First-principles data

According to SevenNet-0+D3(BJ) (machine-learned potential), SbGaAs₂ (R3m, rhombohedral) has a ΔH_f of -0.01 eV per atom.
At the r2SCAN+D3(BJ) level, ordered In₀.₅Ga₀.₅Se (R3m, rhombohedral) shows a computed bandgap energy of 0.75 eV.
According to PBE, CdHgSTe (R3m, rhombohedral) (+3% (0001) biaxial strain) has an ε_zz (z normal to the (0001) plane) of -2.212 %.
At the HSE03 level, an atomically thin sheet of NiClI shows a maximum atom-resolved spin moment of 1.529 μ_B.